{"compound": "m-HfO2", "system": "interstitial W, net spin 1 μB at charge +3 and 0 μB at charge +2", "method": "HSE06", "remark": "such energies were too low in their lab check", "vertical emission energy for recombination of a conduction band electron with the defect in charge state +3 [eV]": 1.71, "E_opt (vertical), electron photoionization to the conduction band from charge +2 [eV]": 3.43}
{"compound": "monoclinic ZrO2", "space_group": "P21/c", "system": "As on O's site, on the O site with 3 Zr neighbours at a mean 2.09 Å, net spin 0 μB at charge +1 and 1 μB at charge 0, in a metastable form at charge +1", "method": "r²SCAN", "remark": "it has rearranged away from the named sites; a lower electronic state was found; one charge is never the lowest (negative U); the host also self-traps holes; such energies were too low in their lab check", "vertical photoluminescence energy for hole capture at charge 0 [eV]": 1.25}
{"compound": "antiferrodistortive SrTiO3", "system": "Ti-site Mo, net spin 0 μB at charge +2 and 1 μB at charge +1", "method": "DD-r2SCAN", "remark": "depends on the cell's size; may include a distortion of the host itself; such values missed their lab check", "vertical emission energy for recombination of a conduction band electron with the defect in charge state +2 [eV]": 0.14, "E_opt (vertical), electron photoionization to the conduction band from charge +1 [eV]": 2.07, "vertical photoluminescence energy for hole capture at charge +1 [eV]": 1.68, "vertical photoionization energy for hole emission from charge state +2 [eV]": 3.61}
{"compound": "bixbyite In2O3", "space_group": "Ia-3", "system": "Co on In's site, on the In site with 6 O neighbours at a mean 2.18 Å, net spin 1 μB at charge +1 and 2 μB at charge 0, in a metastable form at charge 0", "method": "DD-r2SCAN", "remark": "a lower electronic state was found; the host also self-traps holes; such values missed their lab check", "vertical photoluminescence energy for hole capture at charge 0 [eV]": 0.53, "vertical photoionization energy for hole emission from charge state +1 [eV]": 2.51}
{"compound": "HfZrO4", "space_group": "Pc", "system": "Hf-site Sr, net spin 1 μB at charge +1 and 0 μB at charge 0", "method": "r²SCAN", "remark": "the same atoms are lower as another defect; such energies were too low in their lab check", "vertical emission energy for recombination of a conduction band electron with the defect in charge state +1 [eV]": 3.18}
{"compound": "4H-SiC", "system": "complex of C-site F and a C-on-Si antisite, on the hexagonal site of Si and the quasi-cubic site of C, net spin 0 μB at charge +3 and 1 μB at charge +2, in a metastable form at charge +3", "method": "DD-r2SCAN", "remark": "such values missed their lab check", "vertical emission energy for recombination of a conduction band electron with the defect in charge state +3 [eV]": 2.21, "E_opt (vertical), electron photoionization to the conduction band from charge +2 [eV]": 2.97, "vertical photoluminescence energy for hole capture at charge +2 [eV]": 0.53, "vertical photoionization energy for hole emission from charge state +3 [eV]": 1.30}
{"compound": "argutite (GeO2)", "system": "Ge-site Rh, net spin 1 μB at charge 0 and 0 μB at charge -1", "method": "r²SCAN", "remark": "such energies were too low in their lab check", "vertical emission energy for recombination of a conduction band electron with the defect in charge state 0 [eV]": 0.46, "E_opt (vertical), electron photoionization to the conduction band from charge -1 [eV]": 1.80, "vertical photoluminescence energy for hole capture at charge -1 [eV]": 0.71, "vertical photoionization energy for hole emission from charge state 0 [eV]": 2.05}
{"compound": "rutile TiO2", "system": "Ti-site Au, net spin 1 μB at charge -2 and 0 μB at charge -3, in a metastable form at charge -2", "method": "HSE06", "remark": "depends on the cell's size; a lower state was found; such energies were too low in their lab check", "vertical emission energy for recombination of a conduction band electron with the defect in charge state -2 [eV]": 0.21, "E_opt (vertical), electron photoionization to the conduction band from charge -3 [eV]": 1.66}
{"compound": "wurtzite ZnO", "space_group": "P63mc", "system": "Ag on Zn's site next to a vacancy of O, net spin 1 μB at charge +2 and 0 μB at charge +1", "method": "DD-r2SCAN", "remark": "such values missed their lab check", "vertical emission energy for recombination of a conduction band electron with the defect in charge state +2 [eV]": 1.72, "vertical photoionization energy for hole emission from charge state +2 [eV]": 1.63}
{"compound": "monoclinic Ga2O3", "system": "Ga-site Au, on the Ga site with 6 O neighbours at a mean 2.00 Å, net spin 0 μB at charge 0 and 1 μB at charge -1", "method": "DD-r2SCAN", "remark": "such values missed their lab check", "vertical emission energy for recombination of a conduction band electron with the defect in charge state 0 [eV]": 0.31, "E_opt (vertical), electron photoionization to the conduction band from charge -1 [eV]": 3.20}
{"compound": "β-Si3N4", "space_group": "P63/m", "system": "complex of interstitial H and Si-site Ge, net spin 1 μB at charge -2 and 0 μB at charge -3, in a metastable form at charge -2", "method": "DD-r2SCAN", "remark": "it has rearranged away from the named sites; one charge is never the lowest (negative U); the pair isn't bound at some charges; such values missed their lab check", "vertical emission energy for recombination of a conduction band electron with the defect in charge state -2 [eV]": 0.12, "E_opt (vertical), electron photoionization to the conduction band from charge -3 [eV]": 3.21, "vertical photoluminescence energy for hole capture at charge -3 [eV]": 3.74, "vertical photoionization energy for hole emission from charge state -2 [eV]": 6.84}
{"compound": "diamond (C)", "system": "substitutional Mg atom, net spin 2 μB at charge 0 and 1 μB at charge -1", "method": "HISS", "remark": "such values missed their lab check", "vertical emission energy for recombination of a conduction band electron with the defect in charge state 0 [eV]": 3.44, "E_opt (vertical), electron photoionization to the conduction band from charge -1 [eV]": 3.82, "vertical photoluminescence energy for hole capture at charge -1 [eV]": 2.20, "vertical photoionization energy for hole emission from charge state 0 [eV]": 2.58}